crystal	space group	method	result
F5Fe2NaO	Imm2, orthorhombic	r2SCAN+U	largest atomic magnetic moment 3.81 Bohr magnetons; magnetization 0.00 T; energy of the lowest non-ferromagnetic order relative to the ferromagnetic state -232 meV per magnetic atom
BF4Rb	I41/amd, tetragonal	DFT (r2SCAN)	net magnetization 0.00 μ_B/atom